DFT results

Within r²SCAN on HSE06 geometries, the complex formed by substitutional nitrogen on the oxygen site and substitutional zinc on the tin site in rutile SnO₂ (P4₂/mnm, No. 136) (charge 0, spin 1/2, about C1 symmetry, nucleus: Sn with 5 O at 2.03 to 2.08 Å and 1 N at 2.17 Å, 2.17 Å from the atom with the most spin) (remark: the isotropic part lacks core polarization) is found to have an isotropic ¹¹⁹Sn hyperfine coupling constant A_iso of 294 MHz and an axial component b of the tin-119 hyperfine tensor (A∥ = A_iso + 2b) of 7.67 MHz.